First-principles data

ZnO (zinc(II) oxide), Au atom occupying a Zn lattice site (AuZn), charge +2, spin 1/2, about Cs symmetry, nucleus: Zn with 4 O at 1.94 to 2.01 Å, 2.01 Å from the atom with the most spin, mean of 2 alike by r2SCAN on HSE06 geometries (remark: the isotropic part lacks core polarization) -> isotropic part of the zinc-67 hyperfine coupling -16.0 MHz, Zn-67 anisotropic HFCC A$_{dip}$ (A∥ = A$_{iso}$ + 2A_dip) -2.38 MHz
InGaZnO$_{4}$ (IGZO) in P2/m, Os atom occupying a Ga lattice site (OsGa), Ga and Zn ordered in rows, charge +2, spin 1/2, about Cs symmetry, nucleus: Zn with 4 O at 1.92 to 2.05 Å, 3.26 Å from the atom with the most spin, mean of 2 alike by HSE (remark: the isotropic part lacks core polarization) -> isotropic part of the zinc-67 hyperfine coupling 6.33 MHz, Zn-67 anisotropic HFCC A$_{dip}$ (A∥ = A$_{iso}$ + 2A_dip) 0.39 MHz